| compound | case | theory | remark | result |
|---|---|---|---|---|
| a-InGaZnO4 (cooling rate 3 K/ps) | O atom (bonded to 1 In and 3 Zn; 3.05 Å from the defect) at an O vacancy (charge +2; the missing O was bonded to 1 In and 2 Ga; nearest metals Ga at 2.4 Å, Zn at 2.7 Å, Ga at 2.7 Å, In at 2.8 Å and Zn at 2.8 Å) | r²SCAN | such values missed their lab check; a learned potential made the glass; the sign means little, as η is near 1 | ¹⁷O quadrupolar coupling constant C_Q -3.36 MHz; quadrupolar asymmetry parameter ηQ 0.95 |
| amorphous phase of In-Ga-Zn-O with 1:1:2 cation stoichiometry | O atom (neighbours Ga at 1.95 Å (which has 4 O), Zn at 2.05 Å (4 O), Ga at 2.14 Å (3 O), Ga at 2.19 Å (5 O); 2.92 Å from the defect) at an O vacancy (charge 0; the missing O was bonded to 2 Ga and 1 Zn; nearest metals Ga at 1.5 Å, Ga at 1.8 Å, Ga at 3.2 Å, Zn at 3.3 Å and Zn at 3.4 Å) | HSE06 on r²SCAN geometries | such values missed their lab check; a learned potential made the glass; includes a lasting rearrangement of the glass; the sign means little, as η is near 1 | ¹⁷O quadrupolar coupling constant C_Q -1.73 MHz; quadrupolar asymmetry parameter ηQ 0.89 |
| amorphous phase of In-Ga-Zn-O with 1:2:1 cation stoichiometry | O atom (bonded to 2 In and 1 Ga; 3.65 Å from the defect) at interstitial H (charge -1; as H on metal; nearest metals Ga at 1.7 Å, In at 2.1 Å, In at 2.4 Å, Zn at 2.8 Å and In at 3.0 Å) | LAK on r²SCAN geometries | such values missed their lab check; a learned potential made the glass; usually not the lowest form at this charge; includes a lasting rearrangement of the glass | ¹⁷O quadrupolar coupling constant C_Q 4.41 MHz |
| amorphous In-Ga oxide (In:Ga = 1:1) | O atom (bonded to 3 In and 1 Ga at 1.94 to 2.44 Å), defect-free, quenched sample 2 | LAK on r²SCAN geometries | such values missed their lab check; a learned potential made the glass | ¹⁷O quadrupolar coupling constant C_Q 3.43 MHz |
| amorphous phase of In-Ga-Zn-O with 3:1:2 cation stoichiometry | O atom (bonded to 2 In and 1 Ga; 3.78 Å from the defect) at an O vacancy holding one H (charge +1; as H on metal; the missing O was bonded to 2 In and 2 Zn; nearest metals Zn at 1.9 Å, In at 2.1 Å, In at 2.9 Å, Zn at 3.1 Å and Ga at 3.1 Å) | LAK on r²SCAN geometries | such values missed their lab check; a learned potential made the glass | ¹⁷O quadrupolar coupling constant C_Q 5.18 MHz |
| amorphous In-Ga-Zn oxide (In:Ga:Zn = 1:3:2) | O atom (bonded to 2 Ga and 1 Zn; 3.03 Å from the defect) at interstitial H (charge -1; as a hydroxyl; nearest metals Ga at 2.4 Å, Zn at 2.5 Å, Zn at 2.5 Å, Zn at 2.7 Å and Ga at 2.7 Å) | r²SCAN | such values missed their lab check; a learned potential made the glass; metals trap two of the electrons, and in HSE06 such forms are almost never as stable as charge +1; includes a lasting rearrangement of the glass | ¹⁷O quadrupolar coupling constant C_Q 5.01 MHz; quadrupolar asymmetry parameter ηQ 0.40 |
| amorphous In-Ga-Zn oxide (In:Ga:Zn = 1:3:6) | O atom (neighbours Ga at 1.84 Å (which has 4 O), Zn at 2.04 Å (4 O), Zn at 2.06 Å (4 O), In at 2.20 Å (6 O); 3.68 Å from the defect) at an O vacancy (charge +2; the missing O was bonded to 2 In, 1 Ga and 1 Zn; nearest metals In at 2.0 Å, Zn at 2.2 Å, Ga at 2.3 Å, In at 2.7 Å and Zn at 3.3 Å) | HSE06 on r²SCAN geometries | such values missed their lab check; a learned potential made the glass; includes a lasting rearrangement of the glass | ¹⁷O quadrupolar coupling constant C_Q -3.47 MHz; quadrupolar asymmetry parameter ηQ 0.49 |
| amorphous In-Ga-Zn oxide (In:Ga:Zn = 2:2:1) | O atom (bonded to 1 In and 2 Zn; 3.29 Å from the defect) at interstitial H (charge -1; as H on metal; nearest metals Zn at 1.6 Å, In at 2.1 Å, Ga at 2.7 Å, In at 2.8 Å and In at 3.3 Å) | LAK on r²SCAN geometries | such values missed their lab check; a learned potential made the glass; usually not the lowest form at this charge; includes a lasting rearrangement of the glass | ¹⁷O quadrupolar coupling constant C_Q 3.69 MHz |
| amorphous In2O3 | O atom (bonded to 3 In at 2.05 to 2.08 Å), defect-free, quenched sample 2 | r²SCAN with semicore states | such values missed their lab check; a learned potential made the glass | ¹⁷O quadrupolar coupling constant C_Q 4.82 MHz |
| indium zinc oxide (amorphous, 1 In per 5 Zn) | O atom (bonded to 2 In and 2 Zn; 3.89 Å from the defect) at interstitial H (charge -1; as H on metal; nearest metals Zn at 1.6 Å, Zn at 1.7 Å, Zn at 2.7 Å, Zn at 2.8 Å and In at 2.8 Å) | LAK on r²SCAN geometries | such values missed their lab check; a learned potential made the glass; usually not the lowest form at this charge | ¹⁷O quadrupolar coupling constant C_Q 2.79 MHz |
| indium zinc oxide (amorphous, 2 In per 1 Zn) | O atom (bonded to 2 In and 1 Zn at 1.90 to 2.15 Å), defect-free, quenched sample 2 | r²SCAN | such values missed their lab check; a learned potential made the glass | ¹⁷O quadrupolar coupling constant C_Q 4.81 MHz; quadrupolar asymmetry parameter ηQ 0.69 |
| indium zinc oxide (amorphous, 1 In per 1 Zn) | O atom (bonded to 3 In; to 3 In and 1 Zn without the defect; 2.93 Å from the defect) at interstitial H (charge +1; as a hydroxyl; nearest metals Zn at 2.4 Å, In at 2.5 Å, Zn at 2.6 Å, In at 2.6 Å and In at 2.7 Å) | LAK on r²SCAN geometries | such values missed their lab check; a learned potential made the glass | ¹⁷O quadrupolar coupling constant C_Q 3.81 MHz |